Computed values

[PET-OMat-S+D3(BJ) (machine-learned potential)] Bi2SSe2 [Cm]: GH = 18.01 GPa, Young's modulus (Voigt–Reuss–Hill average) = 46.10 GPa, ν_VRH = 0.280